{"compound": "Zn-doped GaP (F-43m, 3.9×10²⁰ cm⁻³, 1.56% of Ga sites substituted)", "system": "periodic array of neutral dopants, at the undoped r2SCAN lattice, no spin-orbit coupling", "method": "LAK on r2SCAN geometries", "remark": "not checked against measurements", "v_doped/v_undoped (band velocity at the Fermi surface, supercell folding corrected)": 0.96, "unfolded spectral weight at the Fermi level [%]": 92, "Zn-projected weight of the band at EF [%]": 2.2, "site-projected band weight at the Fermi surface (replaced atom, before doping) [%]": 0.4}
{"compound": "first-order saddle point in the aqueous H3O⁺ acid hydrolysis of the In-N bond of the InF2(H2O)-NHIn(OH)2(H2O) cluster modelling InN", "system": "3 further explicit waters, etchant at 1 mol/L, hydrolysis; at this point: In-N breaks and H transfer", "method": "ωB97M-V/SMD//B3LYP-D4", "WBI(In–N_leaving)": 0.12, "central In atomic charge (IAO) [e]": 1.64, "intrinsic atomic orbital (IAO) charge of the departing nitrogen [e]": -1.02}
{"compound": "reaction of WBr5 with CH3CH2OH to form W(CH3CH2O)Br4 and HBr in the gas phase", "method": "transition-state theory with Eckart tunneling on ωB97M-V//ωB97X-D3(BJ)", "remark": "this method missed its lab check on rates; strong spin-orbit coupling is left out", "high-pressure-limit log₁₀(reaction efficiency per collision) at 100 °C": -4.5, "high-pressure-limit log₁₀(reaction efficiency per collision) at 200 °C": -4.9, "high-pressure-limit log₁₀(reaction efficiency per collision) at 300 °C": -5.0, "high-pressure-limit log₁₀(reaction efficiency per collision) at 400 °C": -5.1}
{"compound": "amorphous In-Ga-Zn-O (In:Ga:Zn = 2:3:1)", "system": "O atom (bonded to 2 In and 2 Ga at 1.89 to 2.40 Å), defect-free, quenched sample 6", "method": "DFT (r2SCAN)", "remark": "such values missed their lab check; a learned potential made the glass", "¹⁷O QCC (C_Q) [MHz]": 4.19, "quadrupolar asymmetry": 0.69}
{"compound": "α-cristobalite SiO2(101) with 4.9 single silanols per nm²", "system": "etch step (*O)SiF(CH3)2 + H2O(g) → *OH + SiF(CH3)2(OH)(g) (H2O breaking the last Si-O back bond), 1.63 nm² cell", "method": "HSE06-D3(BJ)//r2SCAN+rVV10", "remark": "not checked against measurements", "pre-reaction adsorption energy (negative = favorable) [eV]": -0.65, "E_rxn (non-interacting products minus non-interacting reactants) [eV]": 0.53, "ΔE (separated reactants → adsorbed products) [eV]": -0.31, "desorption energy of the gas-phase product [eV]": 0.84}
{"compound": "reaction Me-amd* → CH3NC(CH3)NCH2* + H* on Ru(10-15) precovered with 23.6 B per nm²", "system": "1.35 nm² cell, Me-amd: N,N'-dimethylacetamidinate", "method": "harmonic transition-state theory on rev-vdW-DF2", "remark": "this method missed its lab check on clean surfaces' barriers; the surface itself rearranges; the barrier may be far too high, as the path may not begin at the reactant's lowest pose; the search may have missed a lower arrangement of the layer; the barrier may be too low, as DFT didn't follow the whole path", "log10 of the reverse rate constant in s⁻¹ at 300 °C, per site at unit coverages": -5.4}
{"compound": "bare monoclinic HfO2(-111)", "system": "adsorbed product of the step WF6 → WF5* + F*, coverage 0.76 per nm²", "method": "r2SCAN on r2SCAN+rVV10 geometries", "remark": "the product may have lower forms", "adsorbate-induced vacuum level shift relative to the adsorbate-free surface [eV]": 0.75}
{"compound": "cassiterite (O2Sn)", "system": "Ti on the Sn site, net spin 1 μB at charge +1 and 0 μB at charge 0", "method": "HISS + one-dimensional multiphonon theory with HSE06 coupling", "remark": "from an extrapolated curve; near or past the s-wave limit, so it only shows fast capture; such values missed their lab check badly, and real capture can be far faster", "hole capture cross section by direct multiphonon emission at room temperature for the defect in charge state 0 [cm²]": 1.6e-14}
{"compound": "transition state of the aqueous hydrolytic cleavage of Hf-O in Hf(OH)3-OHf(OH)3 (HfO2 model cluster)", "system": "4 further explicit waters, in pure water, hydrolysis; at this point: Hf-O breaks", "method": "B3LYP-D4/C-PCM", "Hf–O distance to the leaving group [Å]": 2.912, "modulus of the imaginary frequency ωi [cm^-1]": 71}
{"compound": "MgO(111) covered with bridging OH at 13.1 per square nanometre", "system": "band of the O-H stretch of hydrogen-bonded OH bonded to three Mg (the lower in wavenumber of 2 such; one mode per cell) at the reacting site after the step O-H* + Hf(NMe2)4 → O-Hf(NMe2)3* + HNMe2, 0.9 nm² cell", "method": "r2SCAN+rVV10", "remark": "such values missed their lab check in r2SCAN+rVV10; the product may have lower forms; rough for a hydrogen-bonded group", "band position with Morse anharmonic correction [cm^-1]": 3189}
{"compound": "monoclinic O2Zr", "space_group": "P2_1/c", "system": "Cl–H defect pair (Cl(O)–H(i)), charge +1, spin 1/2, on the O site with 3 Zr at a mean 2.09 Å, about C1 symmetry, nucleus: Zr with 6 O at 2.11 to 2.27 Å and 1 Cl at 2.44 Å, with the most spin", "method": "hybrid DFT (HSE06)", "remark": "hardly checked against measurements for such a metal; this charge is never the stable one; the orbital term is left out, and may be large; the isotropic part lacks core polarization", "⁹¹Zr dipolar hyperfine term T (A∥ = a_iso + 2T) [MHz]": 12.9}
{"compound": "polar Pca2_1 Hf0.5Zr0.5O2(001) slab between the O faces of two RuO2(100) electrodes shorted together", "system": "8 cation planes thick, ordered alloy, rutile RuO2 strained to fit the film, abrupt single-domain model, polarization counted from cubic fluorite, with 1/2 N added for each outermost cation at its top interface, polarized toward the top interface, at the interface that the polarization points toward", "method": "r2SCAN+rVV10", "remark": "not checked against measurements; the film reconstructed here", "d_int (last cation plane of the film to first plane of the electrode) [Å]": 1.66, "corrugation of the electrode plane nearest the film [Å]": 0.46, "total Bader charge in the interface-side half of the electrode slab [e/nm²]": -1.69, "average net Bader charge of the outermost N in the film [e]": -0.39, "average net Bader charge of the outermost O in the film [e]": -1.18, "maximum vertical offset Δz of the film's N from its outermost cations (positive toward the electrode) [Å]": 1.56}